Simulation summary

[HSE06 hybrid DFT] α-quartz SiO₂, pair made of the hydrogen interstitial and gallium on the silicon site (Hᵢ–Ga_Si), charge -1, spin 1/2, about C1 symmetry, nucleus: O with 1 Si at 1.57 Å and 1 Ga at 1.82 Å, 1.82 Å from the atom with the most spin (remark: this charge is never the stable one): principal ¹⁷O hyperfine value (smallest in size) = -83.2 MHz, principal ¹⁷O hyperfine value (middle in size) = -83.8 MHz, principal ¹⁷O hyperfine value (largest in size) = -114 MHz, core-polarization part of the isotropic ¹⁷O hyperfine coupling = 6.71 MHz